We ran B3LYP-D4/C-PCM with 12 explicit outer waters on [Mo(H<sub>2</sub>PO<sub>4</sub>)(H<sub>2</sub>O)<sub>5</sub>]²⁺(aq) (octahedral, quartet, ligand bound by 1 phosphoryl O, protonated at phosphoryl O ×2; ligand, in any protonation state: phosphate) and found that its mean length of the Mo–O bonds to the ligand's phosphoryl donors is 2.079 Å, its mean Mo–O(aqua) distance is 2.146 Å, its number of hydrogen bonds donated to outer-sphere water molecules is 10 and its count of accepted hydrogen bonds from outer-sphere water is 3.

We ran B3LYP-D4/C-PCM with 12 explicit outer waters on aqueous [MoO2(HPO4)(OH)(H2O)2]⁻ (octahedral, singlet, ligand bound by 1 phosphoryl O, protonated at phosphoryl O; ligand, in any protonation state: phosphate) and found that its mean length of the Mo–O bonds to the ligand's phosphoryl donors is 1.962 Å, its mean Mo–O(oxido) bond length is 1.714 Å, its average Mo–OH bond length is 1.890 Å, its mean Mo–O(aqua) distance is 2.357 Å, its number of hydrogen bonds donated to outer-sphere water molecules is 4 and its count of accepted hydrogen bonds from outer-sphere water is 9.

When [MoO<sub>2</sub>(H<sub>2</sub>PO<sub>4</sub>)<sub>2</sub>(H<sub>2</sub>O)<sub>2</sub>]⁰(aq) (octahedral, singlet, ligand bound by 2 phosphoryl O, protonated at phosphoryl O ×4; ligand, in any protonation state: phosphate) is calculated with B3LYP-D4/C-PCM with 12 explicit outer waters, the mean length of the Mo–O bonds to the ligand's phosphoryl donors is 1.958 Å, the mean Mo–O(oxido) bond length is 1.694 Å, the mean Mo–O(aqua) distance is 2.337 Å, the number of hydrogen bonds donated to outer-sphere water molecules is 5 and the count of accepted hydrogen bonds from outer-sphere water is 6.